Computed values

We ran MACE-MPA-0 (machine-learned potential) on CeHg<sub>3</sub> (P6<sub>3</sub>/mmc, no. 194) (remark: without LO-TO splitting) and found that its maximum zone-center phonon frequency (no LO-TO splitting) is 102 cm-1.

When SrPd<sub>2</sub>Bi (Pna2<sub>1</sub>, no. 33) is calculated with PET-OMAD-S (machine-learned potential) (remark: without LO-TO splitting), the maximum zone-center phonon frequency (no LO-TO splitting) is 178 cm-1.

When Zn<sub>2</sub>PAt (I-42d, no. 122) is calculated with PET-MAD-S 1.6 (machine-learned potential) (remark: without LO-TO splitting), the maximum zone-center phonon frequency (no LO-TO splitting) is 390 cm-1.

We ran PET-OMAD-S (machine-learned potential) on Zn3SSeTe (Imm2) (remark: without LO-TO splitting) and found that its maximum zone-center phonon frequency (no LO-TO splitting) is 277 cm-1.